Simulation summary

[scalar-relativistic r2SCAN] an isolated pair of neutral Sn atoms, lowest electronic state found, spin-unrestricted: net number of unpaired electrons at 0.8 Å = 2, net number of unpaired electrons at 1 Å = 0.00, net number of unpaired electrons at 1.1 Å = 0.00, net number of unpaired electrons at 1.2 Å = 0.00, net number of unpaired electrons at 1.3 Å = 0.00, net number of unpaired electrons at 1.4 Å = 0.00
[scalar-relativistic Hartree-Fock] an isolated pair of neutral Na and Mn atoms, lowest electronic state found, spin-unrestricted (remark: unlike r2SCAN's): net number of unpaired electrons at 1.8 Å = 6, net number of unpaired electrons at 2 Å = 6, net number of unpaired electrons at 2.2 Å = 6, net number of unpaired electrons at 2.4 Å = 6
[scalar-relativistic r2SCAN] free pair of neutral tungsten and bismuth atoms, most stable electronic state found within the spin-unrestricted approach (remark: spin-contaminated, so the true ground state's may differ): net number of unpaired electrons at 0.45 Å = 1, net number of unpaired electrons at 2.2 Å = 3, net number of unpaired electrons at 2.4 Å = 3
[scalar-relativistic CCSD(T)] free pair of neutral cobalt and bismuth atoms, most stable electronic state found within the spin-unrestricted approach (remark: unlike r2SCAN's): net number of unpaired electrons at 1 Å = 0.00, net number of unpaired electrons at 1.5 Å = 0.00, net number of unpaired electrons at 2.2 Å = 2
[scalar-relativistic MP2] free pair of neutral calcium and tantalum atoms, most stable electronic state found within the spin-unrestricted approach (remark: unlike r2SCAN's): net number of unpaired electrons at 1.6 Å = 1, net number of unpaired electrons at 1.8 Å = 1, net number of unpaired electrons at 2 Å = 1
[scalar-relativistic r2SCAN] free pair of neutral potassium and tellurium atoms, most stable electronic state found within the spin-unrestricted approach (remark: spin-contaminated, so the true ground state's may differ): net number of unpaired electrons at 0.25 Å = 1
[scalar-relativistic r2SCAN] an isolated pair of neutral S and La atoms, lowest electronic state found, spin-unrestricted: net number of unpaired electrons at 0.25 Å = 3, net number of unpaired electrons at 0.35 Å = 1, net number of unpaired electrons at 0.4 Å = 1, net number of unpaired electrons at 0.45 Å = 1, net number of unpaired electrons at 0.5 Å = 1, net number of unpaired electrons at 0.6 Å = 1
[scalar-relativistic r2SCAN] free pair of neutral krypton and rhodium atoms, most stable electronic state found within the spin-unrestricted approach: net number of unpaired electrons at 2.4 Å = 1, net number of unpaired electrons at 2.6 Å = 3, net number of unpaired electrons at 2.8 Å = 3, net number of unpaired electrons at 3 Å = 3
[scalar-relativistic r2SCAN] free pair of neutral boron and antimony atoms, most stable electronic state found within the spin-unrestricted approach: net number of unpaired electrons at 0.15 Å = 0.00, net number of unpaired electrons at 0.2 Å = 0.00, net number of unpaired electrons at 0.25 Å = 0.00, net number of unpaired electrons at 0.3 Å = 0.00, net number of unpaired electrons at 0.35 Å = 0.00, net number of unpaired electrons at 0.4 Å = 0.00
[scalar-relativistic LDA] free pair of neutral molybdenum and iridium atoms, most stable electronic state found within the spin-unrestricted approach (remark: unlike r2SCAN's): net number of unpaired electrons at 0.35 Å = 3
[scalar-relativistic r2SCAN] an isolated pair of neutral Kr and W atoms, lowest electronic state found, spin-unrestricted: net number of unpaired electrons at 2.4 Å = 6, net number of unpaired electrons at 2.6 Å = 6, net number of unpaired electrons at 2.8 Å = 6, net number of unpaired electrons at 3 Å = 6, net number of unpaired electrons at 3.25 Å = 6
[scalar-relativistic ωB97M-V] free pair of neutral titanium and barium atoms, most stable electronic state found within the spin-unrestricted approach (remark: unlike r2SCAN's): net number of unpaired electrons at 2 Å = 0.00
[scalar-relativistic PBE0] free pair of neutral niobium and mercury atoms, most stable electronic state found within the spin-unrestricted approach (remark: unlike r2SCAN's): net number of unpaired electrons at 0.4 Å = 3
[scalar-relativistic MP2] free pair of neutral nitrogen and argon atoms, most stable electronic state found within the spin-unrestricted approach (remark: unlike r2SCAN's): net number of unpaired electrons at 1.8 Å = 3
[scalar-relativistic Hartree-Fock] free pair of neutral tellurium and rhenium atoms, most stable electronic state found within the spin-unrestricted approach (remark: unlike r2SCAN's): net number of unpaired electrons at 1.6 Å = 5, net number of unpaired electrons at 1.8 Å = 5
[scalar-relativistic r2SCAN] free pair of neutral phosphorus and arsenic atoms, most stable electronic state found within the spin-unrestricted approach: net number of unpaired electrons at 0.2 Å = 2, net number of unpaired electrons at 0.25 Å = 4, net number of unpaired electrons at 0.3 Å = 2, net number of unpaired electrons at 0.35 Å = 2, net number of unpaired electrons at 0.4 Å = 2, net number of unpaired electrons at 0.45 Å = 2